First-principles data

When Al8Cd8Sb7AsTe8 (space group No. 1) is calculated with HSEsol, the total magnetic moment per atom is 0.00 Bohr magnetons per atom.
We ran r2SCAN+rVV10 on Bi2Ag2La (space group No. 129) and found that its total magnetic moment per atom is 0.00 Bohr magnetons per atom.
We ran r2SCAN+rVV10 on Rh2Sb (space group Pnma) and found that its total magnetic moment per atom is 0.00 Bohr magnetons per atom.
When Co4Ca3Ge4 (space group No. 217) is calculated with DFT-r2SCAN, the total magnetic moment per atom is 0.00 Bohr magnetons per atom.
We ran DFT-r2SCAN on V12Sn3Si (space group Pmmm) and found that its total magnetic moment per atom is 0.00 Bohr magnetons per atom.
We ran DFT-r2SCAN on MgS (space group F-43m) and found that its total magnetic moment per atom is 0.00 Bohr magnetons per atom.
We ran r2SCAN+rVV10 on SnCdCu2Te3S (space group No. 8) and found that its total magnetic moment per atom is 0.00 Bohr magnetons per atom.
We ran r2SCAN+rVV10 on hexagonal antiperovskite Ba3SbN (space group P63/mmc) and found that its total magnetic moment per atom is 0.00 Bohr magnetons per atom.